Simulation summary

VFeC (P3m1, trigonal), under 4 GPa pressure
functional: PBEsol
net magnetization: 0.25 Bohr magnetons per atom

Sr2IrNiO6 (I4/m, tetragonal)
functional: LDA
net magnetization: 0.00 Bohr magnetons per atom

Fe3P (I-4), +1% uniaxial strain along [001]
functional: PBEsol
net magnetization: 1.31 Bohr magnetons per atom
measured: unstrained Fe3P (I-4): saturation moment per atom 1.44 μB (saturation, extrapolated)

La2TiNiO6 (Fm-3m, cubic)
functional: LAK
net magnetization: 0.20 Bohr magnetons per atom

CrMn2 (Fmmm, orthorhombic)
functional: rSCAN
remark: doubtful
net magnetization: 0.82 Bohr magnetons per atom

KCr2TiF11 (C2/m, monoclinic)
functional: PBE+U
net magnetization: 0.40 Bohr magnetons per atom

W6Mo4Ni5 (P4_2/mnm, tetragonal)
functional: PBE
net magnetization: 0.00 Bohr magnetons per atom

Ba3LaNiO6 (R-3c, rhombohedral)
functional: r2SCAN
net magnetization: 0.09 Bohr magnetons per atom